[r²SCAN] amorphous 4:1:1 indium-gallium-zinc oxide, In atom (bonded to 4 O; to 5 O without the defect; 2.07 Å from the defect) at an O vacancy with one H 3.2 Å away (charge -1; as H on metal; the missing O was bonded to 2 In, 1 Ga and 1 Zn; the metals nearest to the vacant site are Ga at 1.5 Å, In at 1.9 Å, In at 2.1 Å, Ga at 3.7 Å and In at 3.8 Å) (remark: not checked against measurements; a learned potential made the glass; it may ionize in a larger cell; metals trap two of the electrons, and in HSE06 such forms are almost never as stable as charge +1; includes a lasting rearrangement of the glass; without the cell's charged background, about 0.2 eV higher per unit of positive charge; with the core hole its sign may differ): initial-state In 1s binding-energy shift (relative to its element's mean in the defect-free film) = 0.67 eV, initial-state In 1s binding-energy shift (relative to the same atom without the defect) = 0.31 eV
[rev-vdW-DF2//r2SCAN+rVV10] α-cristobalite SiO₂(101) with 4.9 Q3 silanols (single Si-OH) per nm², reaction O-H* + Mn(iPr-amd)2 → O-Mn(iPr-amd)* + HiPr-amd (first ligand exchange; iPr-amd = N,N'-diisopropylacetamidinato), 1.63 nm² cell (remark: not checked against measurements): adsorption energy before reaction (negative if bound) = -1.08 eV
[r2SCAN+rVV10] 3.7 I/nm² adsorbed on the initially bare 4H-SiC (112̄0) surface, 1.07 nm² cell: number of broken back bonds in the cell = 0
[HSE] MgO in Fm-3m, B on Mg's site, net spin 1 μB at charge 0 and 0 μB at charge -1 (remark: such energies were too low in their lab check): vertical photoionization energy (electron release from charge -1) = 3.19 eV, vertical emission energy if radiative (hole capture at charge -1) = 3.35 eV